Within HLE17, Cd2SiF8 (space group C2/m) (remark: doubtful) is found to have a hole mass (harmonic mean over directions) of 3.338 m_e.

Within HISS, a sheet of CdMn$_2$Br$_6$ (space group P$\bar{3}$1m) (layer number N = 1) (remark: doubtful) is found to have a hole mass (harmonic mean over directions) of 0.787 m_e.

ScAlGa$_2$Nb$_4$O$_{16}$ (space group P1) was studied in r²SCAN (remark: doubtful), where its hole mass (harmonic mean over directions) equals 1.916 m_e.

Within r²SCAN+rVV10, Ba6MoWO12 (space group R-3) (remark: doubtful) is found to have a hole mass (harmonic mean over directions) of 3.988 m_e.